We ran r²SCAN+SOC on CdBaSiSe4 (#40) and found that its valence-band spin-splitting energy is 0.00 meV, its VB spin-splitting coefficient α is 0.08 eV Å, its spin-splitting energy ΔE (CB) is 0.00 meV and its CB spin-splitting coefficient α is 0.07 eV Å.

When In2Mg2Te5 (#164) is calculated with r²SCAN+SOC, the valence-band spin-splitting energy is 0.00 meV, the VB spin-splitting coefficient α is 0.00 eV Å, the spin-splitting energy ΔE (CB) is 0.00 meV and the CB spin-splitting coefficient α is 0.00 eV Å.

When Fr2AgGa3F12 (R-3m) is calculated with r²SCAN+SOC, the valence-band spin-splitting energy is 0.00 meV, the VB spin-splitting coefficient α is 0.00 eV Å, the spin-splitting energy ΔE (CB) is 0.00 meV and the CB spin-splitting coefficient α is 0.00 eV Å.

When BaYAgS3 (Cmcm) is calculated with r²SCAN+SOC, the valence-band spin-splitting energy is 0.00 meV, the VB spin-splitting coefficient α is 0.00 eV Å, the spin-splitting energy ΔE (CB) is 0.00 meV and the CB spin-splitting coefficient α is 0.00 eV Å.